First-principles data

crystal  space group  case  method  remark  on-site IFC of Au (softest axis) [eV/Å²]  intermediate principal on-site spring constant k$_{mid}$ of gold [eV/Å²]  on-site IFC of Au (stiffest axis) [eV/Å²]
zincblende GeSi  -  Au$_{Si}$, ordered approximant, net defect charge -1 e  DFT-r2SCAN  rough, as its electronic state depends on the k-points; sensitive to a small gap between the defect's levels  7.3  11.1  11.2
zinc-blende InP  F-43m  Au on In's site, neutral, 2 unpaired electrons  DFT-HSE06  from a small supercell, whose images affect the defect strongly  4.0  4.0  6.5